Simulation summary

[HSE06 on r²SCAN geometries] reduced-density amorphous InGaZnO4 (ρ = 5.53 g cm⁻³), Zn atom (bonded to 5 O; 3.80 Å from the defect) at an O vacancy holding one H (charge +1; as H on metal; the missing O was bonded to 1 Ga and 3 Zn; nearest metals Ga at 1.9 Å, Zn at 2.1 Å, Zn at 2.7 Å, Zn at 3.3 Å and Zn at 3.4 Å) (remark: such values missed their lab check; a learned potential made the glass): quadrupole coupling C_Q of ⁶⁷Zn = -28.4 MHz